crystal, space group, theory, plasma frequency [eV], rms Fermi velocity [×10⁵ m/s], resistivity times mean free path [×10⁻¹⁶ Ω m²], lowest plasma frequency [eV], highest plasma frequency [eV], resistivity times mean free path along best axis [×10⁻¹⁶ Ω m²]
PdNi3Zr2HfAs4, Pm, r2SCAN, 1.07, 2.42, 114, 0.90, 1.18, 94.4
NpPtRb2O6, I4/mmm, r2SCAN, 1.64, 2.87, 55.4, 0.10, 2.00, 37.0
Al3Cu2IrZr2Hf, Amm2, r2SCAN, 2.97, 2.82, 17.3, 2.52, 3.62, 12.9
Al2PdHf, P4/mmm, r2SCAN, 4.85, 7.32, 15.9, 4.75, 5.06, 15.8